Calculated properties

With DD-r²SCAN, we obtain for Br on O's site in β-Ga2O3 [C2/m] (on the O site with 3 Ga neighbours at a mean 1.91 Å, net spin 0 μB at charge +3 and 1 μB at charge +2) (remark: one charge is never the lowest (negative U)) a triple donor level (3+/2+) above E$_v$ of 1.00 eV and a triple donor level (3+/2+) below E$_c$ of 4.54 eV.
Calculations on the point defect Y$_{Zr}$ in m-zirconium(IV) oxide (μ$_{tot}$(q = +1) = 2 μB, μ$_{tot}$(q = 0) = 1 μB, q = +1 in a metastable atomic configuration) with DD-r²SCAN (remark: the same atoms are lower as another defect; the host itself traps this carrier about as well) yield a donor level (1+/0) above E$_v$ of 0.66 eV and a donor ionization energy (1+/0) of 5.35 eV.
With r²SCAN with HSE06 band edges, we obtain for the point defect Pt$_{i}$ in zinc-blende aluminum monophosphide (remark: a lower state may be missing; spin-orbit coupling matters here, and is left out; less sure for a partly filled d or f shell; a charge may not be stable) a double donor level (2+/1+) above E$_v$ of 0.20 eV and a double donor level (2+/1+) below E$_c$ of 2.09 eV.
With HSE06 + a hydrogenic model with r²SCAN's band mass, we obtain for the point defect Te$_{As}$ in ordered AlSb$_{0.5}$As$_{0.5}$ [P$\bar{4}$m2] (chemically ordered alloy) (remark: spin-orbit coupling matters here, and is left out; this method missed its lab check) a donor level (1+/0) above E$_v$ of 1.32 eV and a donor ionization energy (1+/0) of 0.02 eV.
Calculations on Ir on Hf's site in HfO2 [P42/nmc] with HSE06 (remark: spin-orbit coupling matters here, and is left out; less sure for a partly filled d or f shell; the host's gap may be too narrow) yield a transition level (1-/3-) above E$_v$ of 3.72 eV and a transition level (1-/3-) below E$_c$ of 2.61 eV.
With HISS, we obtain for the (Zn$_{Si}$–Zn$_{Si}$) defect complex in diamond cubic elemental silicon (spin magnetic moments of 2 and 1 μB in charge states 0 and -1, respectively) (remark: the spin is unsure; this method missed its lab check) an acceptor ionization energy (0/1-) of 0.38 eV and an acceptor level (0/1-) below E$_c$ of 1.04 eV.
With HSE06, we obtain for the (La$_{Al}$–Zr$_{Al}$) defect complex in sapphire (aluminum(III) oxide) (ground-state structure at each charge state q) (remark: not checked against measurements) a donor level (1+/0) above E$_v$ of 6.15 eV, a pressure coefficient of ε(+1/0) − E$_V$ of 12 meV/GPa and a pressure coefficient of the depth of the (+1/0) charge transition level below the conduction band edge of 39 meV/GPa.
Calculations on interstitial P in tetragonal BaTiO3 [P4mm] with HSE06 + a hydrogenic model with r²SCAN's band mass (remark: the perfect host is probably unstable at 0 K; a lower state may be missing; not converged with the cell's size; the host's gap is unsure; this method missed its lab check) yield a triple donor level (3+/2+) above E$_v$ of 3.35 eV and a triple donor level (3+/2+) below E$_c$ of 0.00 eV.